{"compound": "GaN(11-20) (P6₃mc) grown on CoAl₂O₄(111) (Fd-3m)", "method": "r2SCAN+rVV10 with HSE06 band edges", "VBM of GaN relative to CoAl₂O₄ [eV]": -0.64, "CBM of GaN relative to CoAl₂O₄ [eV]": -2.53}
{"compound": "Im-3 IrP3(110) on F-43m YNiSb(110)", "method": "r2SCAN+rVV10 with HSE06 band edges", "VBM of IrP₃ relative to YNiSb [eV]": 0.45, "CBM of IrP₃ relative to YNiSb [eV]": 0.75}
{"compound": "RuAs₂(001) (Pnnm) grown on V₂O₅(001) (P2₁/m)", "method": "r2SCAN+rVV10 with HSE06 band edges", "VBM of RuAs₂ relative to V₂O₅ [eV]": 1.97, "CBM of RuAs₂ relative to V₂O₅ [eV]": 0.13}
{"compound": "SiC(110) (F-43m) grown on ScNiBi(110) (F-43m)", "method": "r2SCAN+rVV10 with HSE06 band edges", "VBM of SiC relative to ScNiBi [eV]": -1.84, "CBM of SiC relative to ScNiBi [eV]": 0.18}